Simulation summary

Al<sub>2</sub>InGa<sub>3</sub>N<sub>3</sub>P<sub>3</sub> [P31m], neutral antisite gallium on the aluminum sublattice (Ga<sub>Al</sub>), 36-atom cell, from the pure elements by r2SCAN -> formation energy E<sub>f</sub> 1.45 eV